Simulation summary

Calculations on Ca3Ag3As2P (space group P-62m) with DFT-LDA (remark: doubtful: it includes the strain energy of another functional's geometry) yield an energy of mixing from CaAgAs and CaAgP in the P-62m structure of 4.757 meV/atom.